DFT results

- baddeleyite (ZrO2), titanium–yttrium complex (Ti_Zr–Y_Zr), charge 0, spin 1/2, about C1 symmetry, nucleus: O with 3 Zr at 2.05 to 2.17 Å, 2.7 Å from the atom with the most spin: DD-PBE0 on HSE06 geometries (remark: a lower, rearranged state exists) isotropic ¹⁷O HFCC -4.78 MHz, ¹⁷O dipolar hyperfine coupling T (A∥ = a_iso + 2T) -6.63 MHz, oxygen-17 quadrupole coupling constant (QCC) -0.50 MHz, spin-up minus spin-down electron count in the atom's Voronoi cell 0.037 electrons
- monoclinic HfO2 (space group P2_1/c, no. 14), tantalum–yttrium complex (Ta_Hf–Y_Hf), charge +1, spin 1/2, about C1 symmetry, nucleus: O with 2 Hf at 2.14 to 2.15 Å and 1 Y at 2.37 Å, with the most spin: r2SCAN on HSE06 geometries (remark: in a test radical the isotropic part was over 25% off the all-electron value) isotropic ¹⁷O HFCC -77.0 MHz, ¹⁷O dipolar hyperfine coupling T (A∥ = a_iso + 2T) -97.7 MHz
- α-Al2O3, silicon–zirconium complex (Si_Al–Zr_Al), charge -1, spin 1/2, about C1 symmetry, nucleus: O with 4 Al at 1.88 to 1.97 Å, 3.42 Å from the atom with the most spin: PBEsol on HSE06 geometries (remark: this charge is never the stable one) isotropic ¹⁷O HFCC -35.8 MHz, ¹⁷O dipolar hyperfine coupling T (A∥ = a_iso + 2T) -1.42 MHz, oxygen-17 quadrupole coupling constant (QCC) 2.15 MHz, spin-up minus spin-down electron count in the atom's Voronoi cell 0.026 electrons
- zircon-type HfSiO4, lanthanum–hydrogen complex (La_Hf–H_i), charge +2, spin 1, about C1 symmetry, nucleus: O with 1 Si at 1.66 Å and 2 Hf at 2.20 to 2.31 Å, 7.76 Å from the atom with the most spin: PBEsol on HSE06 geometries (remark: the defect's images may have set the spin's place) isotropic ¹⁷O HFCC -19.1 MHz, ¹⁷O dipolar hyperfine coupling T (A∥ = a_iso + 2T) -27.9 MHz, spin-up minus spin-down electron count in the atom's Voronoi cell 0.349 electrons
- MgO (space group Fm-3m), Sc on Mg's site next to Ti on Mg's site, charge +1, spin 1, about C2v symmetry, nucleus: O with 1 Sc at 2.13 Å and 5 Mg at 2.13 Å, 4.65 Å from the atom with the most spin, mean of 2 alike: HSE isotropic ¹⁷O HFCC -0.04 MHz, ¹⁷O dipolar hyperfine coupling T (A∥ = a_iso + 2T) -0.32 MHz, oxygen-17 quadrupole coupling constant (QCC) -0.18 MHz, quadrupolar asymmetry parameter η_Q 0.62, spin-up minus spin-down electron count in the atom's Voronoi cell 0.005 electrons, PAW-sphere p spin population of the atom 0.002 electrons
- β-Ga2O3 (space group C2/m), Be on Ga's site next to Ti on Ga's site, charge +1, spin 1/2, on the Ga site with 4 O at a mean 1.84 Å and the Ga site with 6 O at a mean 2.00 Å, about Cs symmetry, nucleus: O with 1 Be at 1.92 Å and 2 Ga at 2.10 Å, with the most spin: HSE isotropic ¹⁷O HFCC -51.5 MHz, ¹⁷O dipolar hyperfine coupling T (A∥ = a_iso + 2T) -133 MHz, oxygen-17 quadrupole coupling constant (QCC) -14.3 MHz, quadrupolar asymmetry parameter η_Q 0.06, spin-up minus spin-down electron count in the atom's Voronoi cell 0.915 electrons, local s-channel spin population (PAW-sphere projection) 0.013 electrons
- HfZrO4 (space group Pc), Ta on Hf's site, polar orthorhombic phase, Hf and Zr in alternate (001) planes, charge -2, spin 1/2, about C1 symmetry, nucleus: O with 1 Hf at 2.06 Å, 2 Zr at 2.07 to 2.51 Å and 1 Ta at 2.10 Å, 2.1 Å from the atom with the most spin: r2SCAN on HSE06 geometries (remark: this charge is never the stable one; in a test radical the isotropic part was over 25% off the all-electron value) isotropic ¹⁷O HFCC -4.58 MHz, ¹⁷O dipolar hyperfine coupling T (A∥ = a_iso + 2T) -4.35 MHz